Simulation summary

Zr4TiIn3 (space group I4/mmm) was studied in r2SCAN, where its bulk resistivity times mean free path along the axis where the product is largest equals 39.1 ×10⁻¹⁶ Ω m².
Al1 Mg6 Zn1 (space group P-6m2) was studied in r2SCAN, where its bulk resistivity times mean free path along the axis where the product is largest equals 15.7 ×10⁻¹⁶ Ω m².
B1 S4 Se3 Y8 (space group R-3m) was studied in r2SCAN, where its bulk resistivity times mean free path along the axis where the product is largest equals 32.7 ×10⁻¹⁶ Ω m².
Y2HfN3 (space group Immm) was studied in r2SCAN, where its bulk resistivity times mean free path along the axis where the product is largest equals 18.3 ×10⁻¹⁶ Ω m².
CaRuO3 (space group Pnma) was studied in r2SCAN, where its bulk resistivity times mean free path along the axis where the product is largest equals 26.5 ×10⁻¹⁶ Ω m² and its spin polarisation of the current equals -100 %.
N6 Ta1 Zr5 (space group C2/m) was studied in r2SCAN, where its bulk resistivity times mean free path along the axis where the product is largest equals 7.47 ×10⁻¹⁶ Ω m².
Within r2SCAN, Au4 Bi2 In1 Sn1 (space group Imma) is found to have a bulk resistivity times mean free path along the axis where the product is largest of 10.9 ×10⁻¹⁶ Ω m².
Within r2SCAN, Ga5 In4 (space group I4/mmm) is found to have a bulk resistivity times mean free path along the axis where the product is largest of 8.82 ×10⁻¹⁶ Ω m².
Within r²SCAN+rVV10, Ba2 Ge1 N1 (space group Pnma) is found to have a bulk resistivity times mean free path along the axis where the product is largest of 34.1 ×10⁻¹⁶ Ω m² and a spin polarisation of the current of -19 %.
Within r2SCAN, C1 P2 Ti6 (space group P-62m) is found to have a bulk resistivity times mean free path along the axis where the product is largest of 36.2 ×10⁻¹⁶ Ω m².
Mo5 Nb1 V2 W1 (space group Cmc21) was studied in r2SCAN, where its bulk resistivity times mean free path along the axis where the product is largest equals 10.3 ×10⁻¹⁶ Ω m².
TiRhIn5 (space group P4/mmm) was studied in r2SCAN, where its bulk resistivity times mean free path along the axis where the product is largest equals 29.7 ×10⁻¹⁶ Ω m².
Within r2SCAN, Ga1 Se8 Ti4 (space group R-3m) is found to have a bulk resistivity times mean free path along the axis where the product is largest of 215 ×10⁻¹⁶ Ω m² and a spin polarisation of the current of 27 %.
Within r2SCAN, Cu1 Ir8 Y3 (space group R3m) is found to have a bulk resistivity times mean free path along the axis where the product is largest of 17.1 ×10⁻¹⁶ Ω m².
Within r2SCAN, Au1 Sc1 Zn1 (space group P-62m) is found to have a bulk resistivity times mean free path along the axis where the product is largest of 27.1 ×10⁻¹⁶ Ω m².
La1 Mn1 P2 Rh1 (space group I-4m2) was studied in r2SCAN, where its bulk resistivity times mean free path along the axis where the product is largest equals 41.5 ×10⁻¹⁶ Ω m².